Computed values

F3 Mo1 Na3 O3 [R3], (0001) biaxial strain, ε = -1.5%
functional: GGA-PBEsol
theoretical band gap: 4.02 eV

Zr3NbGa2N2 [P3m1]
functional: r2SCAN meta-GGA
theoretical band gap: 0.00 eV

As1 Ba1 Cs1 [P4/nmm]
functional: HSEsol
theoretical band gap: 1.30 eV

Pd3Sn [Pmmn], on the lattice of Cu3Sn
functional: GGA-PBEsol
theoretical band gap: 0.00 eV